Calculated properties

Task: estimate the r2SCAN on HSE06 geometries result for a complex of a nitrogen-for-oxygen substitution and an aluminum-for-hafnium substitution in ferroelectric orthorhombic HfO2 (charge +3, spin 1/2, on the O site with 3 Hf at a mean 2.10 Å, about C1 symmetry, nucleus: O with 1 N at 1.32 Å and 2 Hf at 2.16 to 2.52 Å, 1.32 Å from the atom with the most spin) (remark: the electron may be partly the host's own; in a test radical the isotropic part was over 25% off the all-electron value).
Answer: ¹⁷O isotropic hyperfine coupling constant -33.4 MHz and anisotropic part b of the ¹⁷O hyperfine interaction (A∥ = a_iso + 2b) -40.6 MHz